Computed values

According to r2SCAN meta-GGA, Na3TlRh2O6 (C2/m) has a splitting of the top two valence bands of 0.02 eV. According to r2SCAN meta-GGA, 121Sb Mössbauer spectroscopy of Ga2CrSbO8 (Cmmm) has a δ(Sb) relative to InSb of 8.00 mm/s, a Mössbauer quadrupole coupling of antimony of 4.47 mm/s, an antimony electric field gradient (Vzz) of 10.2 ×10²¹ V/m² and a quadrupole asymmetry parameter for antimony of 0.98. According to r2SCAN meta-GGA, Sr2Ta2O7 (C2/m) has a C44 of 36.3 GPa, a C55 of 38.6 GPa, a C66 of 21.6 GPa, a C15 of -20.2 GPa, a C25 of 12.7 GPa and a C35 of -3.9 GPa. According to r2SCAN meta-GGA, Pt8Al21 (I41/a) has a C11 of 253 GPa, a C12 of 107 GPa, a C13 of 94.6 GPa, a C33 of 223 GPa, a C44 of 73.5 GPa and a C66 of 65.5 GPa. According to r²SCAN+U+rVV10, CoMn2Br6 (C2/m) has a magnetization M of 0.00 μB/atom. At the r²SCAN+rVV10 level, TlInSnCl6 (P312) shows a calculated lowest direct bandgap including spin-orbit interaction of 2.92 eV. At the r2SCAN meta-GGA level, V11Ir (Immm) shows a reflectivity for light of wavelength 450 nm of 54 %, a reflectivity for light of wavelength 550 nm of 57 %, a reflectivity for light of wavelength 633 nm of 58 % and a reflectivity for light of wavelength 650 nm of 58 %. At the r2SCAN meta-GGA level, Sc2Ti3Zn2 (R3m) shows a distance between the nearest titanium and zinc atoms of 2.57 Å, a NN Ti–Ti separation of 2.67 Å and a distance between the nearest scandium and zinc atoms of 2.77 Å. At the r²SCAN+rVV10 level, Cs2CaAt2Cl2 (I4/mmm) shows a cell volume per atom of 40.8 Å³/atom. At the r²SCAN shifted to the HSE06 gap level, LiLaMo2O8 (I-4) shows a refractive index in the long-wavelength limit of 2.08, a high-frequency dielectric constant ε∞ of 4.32, a n(589 nm) of 2.13, a birefringence Δn at long wavelengths of 0.053, a birefringence at a wavelength of 589 nm of 0.057 and a constringence of 28. In the lab, LiLaMo2O8 (I41/a) shows a refractive index of 2.05 (single crystal, approximate, 2% Nd-doped laser crystal, listed for 1.06 um emission). At the r²SCAN+rVV10 level, PbInI3 (R-3) shows a calculated smallest valence-to-conduction band separation at the same k-point of 1.93 eV and a calculated Eg^SOC of 1.33 eV. According to r2SCAN meta-GGA, ScHfAg4 (P4/mmm) has a modulus of the hafnium nuclear quadrupole coupling e²Qq/h of 584 MHz and a highest pure quadrupole resonance frequency of hafnium of 125 MHz. At the r²SCAN+rVV10 shifted to the HSE06 gap level, (NH4)2HAsO4 (P21/c) shows a refractive index at 589 nm approximately along c* of 1.56, a refractive index at 589 nm for light polarized at 5° to a of 1.58 and a refractive index nb at 589 nm of 1.59. At the r2SCAN meta-GGA level, YMnCoSi2 (I-4m2) shows an average interband contribution to Im(ε) in the 800–2500 nm range of 29. According to r2SCAN meta-GGA, Hf5ZrZn6 (Immm) has a cell volume per atom of 17.7 Å³/atom. At the r2SCAN meta-GGA level, TiCoIrSi (F-43m) shows an average spin moment per Co atom including induced moments of 1.99 μB. At the HSE06 hybrid DFT level, BaMnFeF7 (Cc) shows a largest sphere-integrated Mn moment magnitude of 4.21 μB, a largest sphere-integrated Fe moment magnitude of 4.08 μB and a largest sphere-integrated F moment magnitude of 0.11 μB. At the r2SCAN meta-GGA level, TaFePd6 (P4/mmm) shows a d(log moment)/d(log volume) of 0.17 and a bulk modulus under hydrostatic loading of 205 GPa. According to r²SCAN+rVV10, Ba2SrTe3 (P-3m1) has a bulk elastic modulus of 34 GPa. At the r²SCAN+rVV10 level, In4Sn3Bi2 (C2/m) shows an average Bader volume of In of 25.6 Å³, an average Bader volume of Sn of 28.9 Å³ and an average Bader volume of Bi of 33.9 Å³. According to r2SCAN meta-GGA, Ni3Pt3Al2 (Pmmm) has an absorption cross section per unit volume of a small sphere in water from 400 to 700 nm of 13 μm²/μm³ and an absorption cross section per unit volume of a small sphere in water from 700 to 1350 nm of 3.3 μm²/μm³. At the HSE06 hybrid DFT level, Tl3Al7S12 (P21) shows a calculated smallest valence-to-conduction band separation at the same k-point of 3.68 eV, a calculated Eg^SOC of 3.30 eV and a calculated lowest direct bandgap including spin-orbit interaction of 3.46 eV. At the r²SCAN+rVV10 level, Rb2PaI5Cl (I4mm) shows a distance between the nearest protactinium and chlorine atoms of 2.59 Å, a distance between the nearest protactinium and iodine atoms of 2.99 Å and a distance between the nearest rubidium and iodine atoms of 4.03 Å. At the r²SCAN+U+rVV10 level, AgFe2I6Cl2 (P-3) shows a formation energy of -0.33 eV/atom.